Calculated properties

compound & symmetry & case & theory & remark & result \\
\hline
AgIn₂ & C2/m & - & LAK & - & N(E) within ~0.2 eV of EF 0.283 states/eV per atom; average Fermi velocity 11.24 10⁵ m/s \\
silver tellurite & Pma2 & - & GGA-PBE & doubtful: it includes the strain energy of another functional's geometry & ΔHf -0.40 eV atom⁻¹ \\
YScAlN₃ & P3m1 & - & r2SCAN meta-GGA & - & ΔHf -1.73 eV atom⁻¹ \\
AgBiCl₄ & - & two-dimensional structure, +4% uniaxial strain along the shortest lattice vector & PBE+D3 & - & calculated minimum direct band gap 1.473 eV \\